formula & symmetry & case & theory & remark & isotropic ⁹¹Zr hyperfine coupling a [MHz] \\
\hline
monoclinic ZrO$_{2}$ & - & La$_{Zr}$–Al$_{Zr}$ complex, charge -1, spin 1/2, about C1 symmetry, nucleus: Zr with 7 O at 2.03 to 2.36 Å, 2.15 Å from the atom with the most spin & DD-PBE0 on HSE06 geometries & this charge is never the stable one; the isotropic part is numerically unsure by about 3 MHz; the isotropic part lacks core polarization & 13.5 \\
hafnium zirconium oxide (HfZrO$_{4}$) & Pc & Cr$_{Hf}$, polar orthorhombic phase, Hf and Zr in alternate (001) planes, charge 0, spin 1, about C1 symmetry, nucleus: Zr with 7 O at 2.04 to 2.33 Å, 3.34 Å from the atom with the most spin & PBEsol on HSE06 geometries & hardly checked against measurements for such a metal; the isotropic part is numerically unsure by about 3 MHz; the isotropic part lacks core polarization & -5.56 \\